Calculated properties

According to HSE06 on r2SCAN+rVV10 geometries, wurtzite GaN co-doped with Ca (12.5% of cation sites) and Si (12.5% of cation sites) (stress-free, one quasi-random Ga36Ca6Si6N48 cell, lowest unconstrained path found for polarization reversal in 48 formula units) (remark: not checked against measurements) has a ferroelectric switching energy barrier of 83.1 meV per formula unit. At the transition-state theory on rev-vdW-DF2//r2SCAN+rVV10 level, the reaction [C4H9S]* + MoO2Cl2 → Cl* + [C4H9S]MoO2Cl at a full inhibitor layer of butanethiol (bound by BuSH + OH* → C4H9S* + H2O; 5.2 per nm²), less one molecule per cell, on amorphous InGaZnO<sub>4</sub> film surface with an areal OH density of 6.9/nm² (1.16 nm² cell, gas at 10 Pa) (remark: not checked against measurements; an unconfirmed saddle; one patch of a glass that a learned potential made; the slab has a lower form; with estimated vibrations) shows an activation energy of the reaction from the adsorbed state, from the local Arrhenius slope at 400 °C of 0.17 eV, a log10 of the rate constant from the adsorbed state in s⁻¹ at 400 °C of 12.0, a log10 of the reverse rate constant in s⁻¹ at 400 °C of 10.7 and a log10 of the reaction probability per impingement at T = 400 °C of -2.9. According to r2SCAN on HSE06 geometries, a substitutional magnesium atom (MgSi) in Si (charge +1, spin 3/2, about Td symmetry, nucleus: Mg with 4 Si at 2.59 to 2.62 Å, part of the defect and with the most spin) (remark: a mean over unlike nuclei or directions) has a ²⁵Mg quadrupolar coupling constant C<sub>Q</sub> of 0.00 MHz and a local spin population from Voronoi analysis of 0.300 electrons. According to RPBE, a Si dangling bond back-bonded to three N atoms near the interface of Si<sub>3</sub>N<sub>4</sub> on the polar faces of GaN (1.0 Å into the amorphous Si3N4 from interface 2, the N face, (000-1), of GaN against Si3N4, total charge 0, reaction: Si• + H2O → Si-OH + H) (remark: one path at one site in one model; the released atom ends up bonded, not free; not checked against measurements) has an IS energy referenced to the separated reactants, neutral dangling bond and gas-phase H<sub>2</sub>O of 1.36 eV. According to PBEsol (partly with r2SCAN force constants) + T-matrix and Boltzmann transport, the oxygen interstitial (O<sub>i</sub>) in 4H-SiC (4H polytype, charge -2, no free-carrier scattering, 1e20 defects/cm³) (remark: the same calculation in r2SCAN missed its lab check on dopants that give free carriers; the defect's scattering is probably a little low) has a mode-averaged phonon-defect scattering rate at 2 THz with only the interatomic force constants (IFCs) perturbed of 0.23 ns⁻¹, a mode-averaged phonon-defect scattering rate at 3 THz with only the interatomic force constants (IFCs) perturbed of 1.1 ns⁻¹, a mode-averaged phonon-defect scattering rate at 4 THz with only the interatomic force constants (IFCs) perturbed of 3.4 ns⁻¹, a mode-averaged phonon-defect scattering rate at 6 THz with only the interatomic force constants (IFCs) perturbed of 16 ns⁻¹, a mode-averaged phonon-defect scattering rate at 8 THz with only the interatomic force constants (IFCs) perturbed of 64 ns⁻¹ and a mode-averaged phonon-defect scattering rate at 12 THz with only the interatomic force constants (IFCs) perturbed of 48 ns⁻¹. According to DFT (r2SCAN), a stack of amorphous HfO2 between TaN(001) electrodes with 4.8 more O per nm² (interface 2) (remark: one small model of the interface; the same calculation in HSE06 failed its lab check on electron barriers) has a barrier for holes between the metal Fermi level and the oxide valence band edge of 3.31 eV. At the r2SCAN+rVV10//rev-vdW-DF2 level, the Al(CH<sub>3</sub>)<sub>2</sub>* + TaCl<sub>5</sub>* → Al(CH<sub>3</sub>)<sub>2</sub>Cl* + TaCl<sub>4</sub>* step on the (110) surface of Al<sub>3</sub>Ta with Al termination (remark: the same calculation in rev-vdW-DF2 missed its lab check) shows an E<sub>a</sub> relative to separately adsorbed reactants of 0.19 eV. According to hybrid DFT (HSE06), substitutional fluorine on the oxygen site (FO) in HfZrO<sub>4</sub> [Cmmm, no. 65] (on the 4g site with 1 Hf + 2 Zr neighbours at a mean 2.10 Å) (remark: a lower state may be missing; a charge may not be stable; this method missed its lab check on levels) has a ZPL energy for hole capture by the 0 charge state of 5.11 eV, a relaxation energy E<sub>rel</sub> (hole capture, initial charge 0) of 0.97 eV, an average phonon energy ⟨ħω⟩ for hole trapping at a defect of charge 0 of 79 meV, a Huang–Rhys factor S (lower bound, hole capture, q = 0) of 12.3, a classical hole capture barrier (q = 0) of 4.44 eV and a peak emission energy E<sub>em</sub> for hole capture at charge 0 (if radiative) of 4.14 eV. At the DFT (r2SCAN) level, substitutional oxygen on the nitrogen site adjacent to substitutional oxygen on the nitrogen site (ON–ON) in beta-Si<sub>3</sub>N<sub>4</sub> (charge 0, C1 symmetry, atom: the defect's O with the longer distance to its nearest Si, with 2 Si as neighbours) (remark: the structure may be metastable in r2SCAN) shows a highest local vibrational mode (LVM) frequency with only this atom allowed to move of 924 cm-1, an Einstein wavenumber along the intermediate principal axis (all other atoms fixed) of 500 cm-1 and a lowest vibrational wavenumber from the single-atom partial Hessian (all other atoms frozen) of 308 cm-1. At the DFT (PBEsol) level, vacancies created by randomly removing Si atoms in NbSi<sub>2</sub> [P6<sub>2</sub>22, no. 180] (3.2 per 100 lattice sites, or 5% of the Si sites) shows a density of 5.63 g/cc and a volumetric strain with respect to the ideal crystal with an equal number of sites (error bar of at least 0.5 percentage points) of -0.3 %. According to BEEF-vdW + harmonic transition-state theory on rescaled rev-vdW-DF2 geometries and vibrations, outward diffusion of H at the Rh(110) surface (1.6 H atoms/nm², from its most stable site up to 2.15 Å deep to that on the surface, no tunneling) has a rate constant at 200 °C expressed as log₁₀(k/s⁻¹) of 12.1, a rate constant at 300 °C expressed as log₁₀(k/s⁻¹) of 12.3 and a rate constant at 400 °C expressed as log₁₀(k/s⁻¹) of 12.4. According to RPBE at r2SCAN's lattice, C on O's site next to W on Hf's site in monoclinic HfO2 [P21/c] (charge -2, at a 4-fold site of O, C1 symmetry, local vibrational mode: the only one) (remark: its lab check passed, but had no case like this; may lie within the host's longitudinal optical band) has a ν<sub>harm</sub> of 856 cm-1.